formula & symmetry & system & functional & remark & result \\
\hline
tetragonal ordered Mg₀.₅Zn₀.₅Te & P-4m2 & n-type conduction & HSE06 + SOC & - & S (600 K, doping 1e+18 cm⁻³) -362 μV/K; S (600 K, doping 1e+19 cm⁻³) -185 μV/K; S (600 K, doping 1e+20 cm⁻³) -101 μV/K \\
cubic Co₄SnSe₈ & F-43m & for T = 600 K & r²SCAN & - & cubic anharmonic force as a percentage of the harmonic force at classical thermal displacements 22; percentage share of four-phonon interactions in the scattering of heat-conducting phonons 6; Wigner coherence term as a percentage of total κ_L 4 \\
D019 Mn3Ga & P63/mmc & at 300 K & r²SCAN & - & cubic anharmonic force as a percentage of the harmonic force at classical thermal displacements 17; percentage share of four-phonon interactions in the scattering of heat-conducting phonons 14; Wigner coherence term as a percentage of total κ_L 4 \\
LiHoGe & P-62m & - & r²SCAN + SOC & The undoped crystal's own electrons and holes change the coefficient by 10 μV/K or more up to 10²⁰ per cm³ at 300 K, up to 10²⁰ at 600 K and up to 10²¹ at 900 K, and the second set's often at heavier doping and lower temperature too. Those values, of which some even have their sign reversed, hang on the overlap, and on giving electrons and holes the same relaxation time. r2SCAN can close a real gap. In the DFT code and without spin-orbit coupling, HSE06 gives these bands no gap & thermopower S (undoped, T = 300 K) -37 μV/K; thermopower S (undoped, T = 600 K) -33 μV/K; thermopower S (undoped, T = 900 K) -26 μV/K \\